Simulation summary

IrAs3 in Im-3; r²SCAN; crystallographic density D_x: 8.97 g/cc; signed distance to the hull of all other phases (positive above): -79 meV per atom; atomisation energy per atom: 4.43 eV atom⁻¹; vs lab value: density 9.12 g/cm³ (skutterudite, 298 K, X-ray density)
Ga2Nb4C in Fd-3m; r²SCAN; crystallographic density D_x: 8.18 g/cc; signed distance to the hull of all other phases (positive above): 54 meV per atom; atomisation energy per atom: 6.06 eV atom⁻¹; density of states at the Fermi level: 0.32 per eV per atom